{"formula": "hexagonal Lu₃NiGa₂Al₃", "sg": "#189", "xc": "PET-OMat-S (machine-learned potential)", "ΔHf [eV/atom]": -0.66}
{"formula": "rhombohedral SrRuNi₃O₈", "sg": "#166", "xc": "r2SCAN", "ΔHf [eV/atom]": -1.41}
{"formula": "tetragonal Fe₅Pt₄Mn", "sg": "#123", "xc": "BEEF-vdW", "remark": "doubtful: it includes the strain energy of another functional's geometry", "ΔHf [eV/atom]": -0.11}
{"formula": "orthorhombic NbMoCo₃Al₃", "sg": "#25", "xc": "LDA", "remark": "doubtful: it includes the strain energy of another functional's geometry", "ΔHf [eV/atom]": -0.14}
{"formula": "monoclinic AgSnAs", "sg": "#5", "xc": "OFR2", "ΔHf [eV/atom]": 0.09}
{"formula": "tetragonal ScMnAu₂", "sg": "#123", "xc": "r2SCAN", "remark": "not the ground state", "ΔHf [eV/atom]": -0.56}
{"formula": "Zn4Sn2S3Se3", "sg": "Cm", "xc": "LDA", "remark": "doubtful: it includes the strain energy of another functional's geometry", "ΔHf [eV/atom]": -0.50}
{"formula": "rhombohedral Mg₂Ni₃As", "sg": "#166", "xc": "PET-OMat-S (machine-learned potential)", "ΔHf [eV/atom]": -0.38}
{"formula": "CaTiSeO6", "sg": "P-31c", "xc": "SevenNet-0 (machine-learned potential)", "ΔHf [eV/atom]": -2.07}
{"formula": "rhombohedral Sc₄Ni₃In", "sg": "#166", "xc": "HSE06", "ΔHf [eV/atom]": -0.47}
{"formula": "cubic Ni₃GaC", "sg": "#221", "xc": "RPA@r2SCAN", "ΔHf [eV/atom]": -0.04}
{"formula": "tetragonal TiTaRu₂Si₄", "sg": "#99", "xc": "r2SCAN", "ΔHf [eV/atom]": -0.39}
{"formula": "monoclinic CaCu₂Sn₂", "sg": "#12", "xc": "HSE06", "remark": "doubtful: it includes the strain energy of another functional's geometry", "ΔHf [eV/atom]": -0.34}
{"formula": "trigonal PdNi₆Ag₃Sn₂", "sg": "#164", "xc": "SevenNet-0 (machine-learned potential)", "ΔHf [eV/atom]": 0.02}
{"formula": "monoclinic SrCu₂Se₂", "sg": "#15", "xc": "HSE06", "remark": "doubtful: it includes the strain energy of another functional's geometry", "ΔHf [eV/atom]": -1.00}
{"formula": "tetragonal NiRu₆Al", "sg": "#123", "xc": "HSE06", "ΔHf [eV/atom]": 0.04}
{"formula": "rhombohedral YAl₃O₆", "sg": "#148", "xc": "WC", "remark": "doubtful: it includes the strain energy of another functional's geometry", "ΔHf [eV/atom]": -3.07}
{"formula": "trigonal Ti₃PtS₆Se₂", "sg": "#156", "xc": "HSE06+D3(BJ)", "remark": "doubtful: it includes the strain energy of another functional's geometry", "ΔHf [eV/atom]": -1.21}
{"formula": "trigonal MoTi₂Se₃Te₃", "sg": "#156", "xc": "rev-vdW-DF2", "ΔHf [eV/atom]": -0.73}
{"formula": "rhombohedral ZnAsP", "sg": "#160", "xc": "r2SCAN", "ΔHf [eV/atom]": 0.21}
{"formula": "monoclinic Ge₄Sn₂S₃Se₃", "sg": "#8", "xc": "MACE-MPA-0 (machine-learned potential)", "remark": "doubtful: it relaxed to a cell whose proportions differ from the given one's by over 8%", "ΔHf [eV/atom]": -0.28}
{"formula": "tetragonal Sr₂Mo₂NO₅", "sg": "#123", "xc": "r2SCAN", "ΔHf [eV/atom]": -2.40}
{"formula": "orthorhombic Li₂HgGeS₂Se₂", "sg": "#42", "xc": "r2SCAN", "ΔHf [eV/atom]": -0.81}
{"formula": "tetragonal CrNi₃", "sg": "#139", "xc": "r2SCAN", "ΔHf [eV/atom]": 0.02}
{"formula": "cubic Mo₃Au", "sg": "#223", "xc": "HSE06", "ΔHf [eV/atom]": 0.25}
{"formula": "tetragonal Ru₂Cu₃PtAl₆", "sg": "#123", "xc": "PET-OMat-S (machine-learned potential)", "ΔHf [eV/atom]": -0.54}
{"formula": "orthorhombic HfCuGa₂", "sg": "#63", "xc": "LDA", "remark": "doubtful: it includes the strain energy of another functional's geometry", "ΔHf [eV/atom]": -0.37}
{"formula": "tetragonal MoSn₂O₆", "sg": "#136", "xc": "r2SCAN", "ΔHf [eV/atom]": -1.92}
{"formula": "orthorhombic BaCaZnP₂", "sg": "#36", "xc": "HSE06", "remark": "doubtful: it includes the strain energy of another functional's geometry", "ΔHf [eV/atom]": -1.08}
{"formula": "tetragonal TaPd", "sg": "#129", "xc": "RPA@PBEsol", "remark": "doubtful: it includes the strain energy of another functional's geometry", "ΔHf [eV/atom]": -0.41}
{"formula": "hexagonal Zr₆NiBi₂", "sg": "#189", "xc": "HSE06", "ΔHf [eV/atom]": -0.47}
{"formula": "hexagonal Co₃GaGe₂", "sg": "#191", "xc": "PBEsol", "ΔHf [eV/atom]": -0.31}